According to LAK on r2SCAN geometries, a Ga atom (with a share of the trapped electrons; neighbours O at 1.89, 1.90 and 1.90 Å; nearest metal Ga at 2.45 Å; 1.54 Å from the defect) at an O vacancy holding one H (charge -1; as H on metal; the missing O was bonded to 3 Ga; nearest metals Ga at 1.5 Å, Ga at 1.7 Å, Ga at 2.0 Å, Ga at 3.1 Å and Ga at 3.3 Å) in Ga2O3 in the amorphous state (remark: such values missed their lab check; a learned potential made the glass; metals trap two of the electrons) has a quadrupole coupling C_Q of ⁷¹Ga of -26.0 MHz and a field-gradient asymmetry η of 0.31.
At the DFT (r2SCAN) level, a Ga atom (bonded to 4 O; to 5 O without the defect; 3.63 Å from the defect) at an O vacancy holding one H (charge +1; as H on metal; the missing O was bonded to 3 Ga and 1 Zn; nearest metals Ga at 1.7 Å, Ga at 2.1 Å, Ga at 2.3 Å, Zn at 2.8 Å and Ga at 3.5 Å) in amorphous Ga-Zn oxide (Ga:Zn = 5:1) (remark: such values missed their lab check; a learned potential made the glass) shows a quadrupole coupling C_Q of ⁷¹Ga of -23.7 MHz and a field-gradient asymmetry η of 0.23.
According to LAK on r2SCAN geometries, a Ga atom (bonded to 4 O; 3.54 Å from the defect) at interstitial H (charge +1; as a hydroxyl; nearest metals Ga at 2.4 Å, Zn at 2.6 Å, Ga at 2.7 Å, Zn at 2.9 Å and Ga at 3.1 Å) in amorphous Ga-Zn oxide (Ga:Zn = 1:1) (remark: such values missed their lab check; a learned potential made the glass) has a quadrupole coupling C_Q of ⁷¹Ga of 23.7 MHz.
At the HSE06 on r2SCAN geometries level, a Ga atom (bonded to 5 O; 3.89 Å from the defect) at interstitial H (charge +1; as a hydroxyl; nearest metals Ga at 2.4 Å, Ga at 2.5 Å, In at 2.6 Å, In at 2.6 Å and In at 2.7 Å) in amorphous indium-gallium oxide (1:1 In:Ga) (remark: such values missed their lab check; a learned potential made the glass) shows a quadrupole coupling C_Q of ⁷¹Ga of -14.2 MHz.
At the r2SCAN with semicore states level, a Ga atom (bonded to 4 O at 1.81 to 1.96 Å) (the higher in coupling of 2 such) in amorphous gallium-zinc oxide (2:1 Ga:Zn) (defect-free, quenched sample 4) (remark: such values missed their lab check; a learned potential made the glass) shows a quadrupole coupling C_Q of ⁷¹Ga of 28.0 MHz.
According to HSE06 on r2SCAN geometries, a Ga atom (bonded to 5 O; to 4 O without the defect; 3.16 Å from the defect) at interstitial H (charge -1; as a hydroxyl; nearest metals Ga at 2.2 Å, Ga at 2.4 Å, In at 2.7 Å, In at 3.0 Å and Ga at 3.2 Å) in amorphous indium-gallium oxide (1:5 In:Ga) (remark: such values missed their lab check; a learned potential made the glass; metals trap two of the electrons, and in HSE06 such forms are almost never as stable as charge +1; includes a lasting rearrangement of the glass) has a quadrupole coupling C_Q of ⁷¹Ga of 17.4 MHz.
At the LAK on r2SCAN geometries level, a Ga atom (bonded to 4 O at 1.83 to 1.91 Å) in amorphous gallium-zinc oxide (1:5 Ga:Zn) (defect-free, quenched sample 4) (remark: such values missed their lab check; a learned potential made the glass) shows a quadrupole coupling C_Q of ⁷¹Ga of 16.6 MHz.
At the LAK on r2SCAN geometries level, a Ga atom (bonded to 6 O at 1.90 to 2.03 Å) in amorphous indium-gallium oxide (2:1 In:Ga) (defect-free, quenched sample 3) (remark: such values missed their lab check; a learned potential made the glass) shows a quadrupole coupling C_Q of ⁷¹Ga of -10.6 MHz.
According to LAK on r2SCAN geometries, a Ga atom (bonded to 5 O; 3.97 Å from the defect) at interstitial H (charge +1; as a hydroxyl; nearest metals Ga at 2.4 Å, Ga at 2.4 Å, Zn at 2.6 Å, Zn at 2.7 Å and In at 2.8 Å) in non-crystalline In–Ga–Zn oxide with [In]:[Ga]:[Zn] = 1:2:1 (remark: such values missed their lab check; a learned potential made the glass) has a quadrupole coupling C_Q of ⁷¹Ga of 16.6 MHz.
According to HSE06 on r2SCAN geometries, a Ga atom (bonded to 4 O; 3.24 Å from the defect) at an O vacancy (charge +2; the missing O was bonded to 1 In and 2 Ga; nearest metals Ga at 1.9 Å, Ga at 2.3 Å, In at 2.5 Å, In at 3.0 Å and Ga at 3.2 Å) in amorphous In-Ga-Zn oxide (In:Ga:Zn = 2:3:1) (remark: such values missed their lab check; a learned potential made the glass) has a quadrupole coupling C_Q of ⁷¹Ga of 24.7 MHz.
According to LAK on r2SCAN geometries, a Ga atom (bonded to 4 O; 2.80 Å from the defect) at an O vacancy holding one H (charge +1; as H on metal; the missing O was bonded to 1 In, 2 Ga and 1 Zn; nearest metals Ga at 1.8 Å, In at 2.0 Å, Ga at 2.6 Å, Zn at 3.1 Å and Ga at 3.2 Å) in non-crystalline In–Ga–Zn oxide with [In]:[Ga]:[Zn] = 3:2:1 (remark: such values missed their lab check; a learned potential made the glass) has a quadrupole coupling C_Q of ⁷¹Ga of 9.1 MHz.
At the LAK on r2SCAN geometries level, a Ga atom (bonded to 5 O; 2.58 Å from the defect) at two interstitial H from a split H2 (charge 0; as one H on metal and a hydroxyl; the metals nearest to either H are In at 1.7 Å, Zn at 2.5 Å, Ga at 2.6 Å, In at 2.6 Å and Ga at 3.0 Å) in non-crystalline In–Ga–Zn oxide with [In]:[Ga]:[Zn] = 2:1:1 (remark: such values missed their lab check; a learned potential made the glass; the structure isn't a minimum in HSE06; the sign means little, as η is near 1) shows a quadrupole coupling C_Q of ⁷¹Ga of 21.6 MHz.
At the DFT (r2SCAN) level, a Ga atom (neighbours O at 1.94, 1.95, 1.99, 2.13 and 2.14 Å; H at 1.66 Å; nearest metal Zn at 2.63 Å; 1.66 Å from the defect) at an O vacancy holding two H (charge 0; as two H on metals; the missing O was bonded to 3 Ga and 1 Zn; nearest metals Ga at 1.7 Å, Ga at 2.0 Å, Ga at 2.4 Å, Zn at 2.7 Å and Ga at 3.5 Å) in non-crystalline In–Ga–Zn oxide with [In]:[Ga]:[Zn] = 1:4:1 (remark: such values missed their lab check; a learned potential made the glass) shows a quadrupole coupling C_Q of ⁷¹Ga of -18.3 MHz and a field-gradient asymmetry η of 0.46.
At the HSE06 on r2SCAN geometries level, a Ga atom (with a share of the trapped electrons; neighbours O at 1.88, 1.92 and 1.93 Å; nearest metal Ga at 2.53 Å; 2.83 Å from the defect) at interstitial H (charge -1; as a hydroxyl; nearest metals Ga at 2.5 Å, Ga at 2.6 Å, In at 2.6 Å, Ga at 2.8 Å and In at 2.8 Å) in amorphous indium-gallium oxide (1:2 In:Ga) (remark: such values missed their lab check; a learned potential made the glass; metals trap two of the electrons, and in HSE06 such forms are almost never as stable as charge +1; includes a lasting rearrangement of the glass) shows a quadrupole coupling C_Q of ⁷¹Ga of -15.6 MHz and a field-gradient asymmetry η of 0.69.
At the HSE06 on r2SCAN geometries level, a Ga atom (bonded to 4 O; 3.66 Å from the defect) at interstitial H (charge -1; as a hydroxyl; nearest metals Zn at 2.5 Å, Zn at 2.6 Å, In at 2.8 Å, Ga at 2.9 Å and Zn at 3.1 Å) in InGaZnO4 in a low-density amorphous state at 5.24 g/cm³ (remark: such values missed their lab check; a learned potential made the glass; the structure isn't a minimum in HSE06; metals trap two of the electrons, and in HSE06 such forms are almost never as stable as charge +1) shows a quadrupole coupling C_Q of ⁷¹Ga of 22.4 MHz.
According to DFT (r2SCAN), a Ga atom (bonded to 4 O; 2.39 Å from the defect) at an O vacancy holding one H (charge +1; as H on metal; the missing O was bonded to 2 Ga and 2 Zn; nearest metals Zn at 1.8 Å, Ga at 1.9 Å, Ga at 2.4 Å, Zn at 2.4 Å and Ga at 3.5 Å) in non-crystalline In–Ga–Zn oxide with [In]:[Ga]:[Zn] = 1:3:6 (remark: such values missed their lab check; a learned potential made the glass; the sign means little, as η is near 1) has a quadrupole coupling C_Q of ⁷¹Ga of -25.5 MHz and a field-gradient asymmetry η of 0.90.